Calculated properties

A Zn atom (bonded to 4 O at 1.95 to 2.03 Å) in amorphous InGaZnO4 (defect-free, quenched sample 1) was studied in HSE06 on r2SCAN geometries (remark: such values missed their lab check; a learned potential made the glass), where its C_Q (e²qQ/h) of ⁶⁷Zn equals 24.3 MHz.
Within LAK on r2SCAN geometries, a Zn atom (bonded to 4 O; 3.27 Å from the defect) at an O vacancy holding one H (charge -1; as H on metal; the missing O was bonded to 1 In and 2 Ga; nearest metals Ga at 1.8 Å, In at 2.1 Å, Ga at 2.7 Å, In at 3.2 Å and Zn at 3.3 Å) in amorphous InGaZnO_x (In/Ga/Zn molar ratio 2/1/1) (remark: such values missed their lab check; a learned potential made the glass; it may ionize in a larger cell; metals trap two of the electrons, and in HSE06 such forms are almost never as stable as charge +1; includes a lasting rearrangement of the glass) is found to have a C_Q (e²qQ/h) of ⁶⁷Zn of 30.2 MHz.